Computed values

Formula; Space group; Theory; Y 4d partial density of states at the Fermi level per eV per Y atom; Ir 5d partial density of states at the Fermi level per eV per Ir atom; Te 5s partial density of states at the Fermi level per eV per Te atom; Te 5p partial density of states at the Fermi level per eV per Te atom
Y6IrTe5; C2/m; r²SCAN+rVV10; 0.67; 0.060; 0.004; 0.075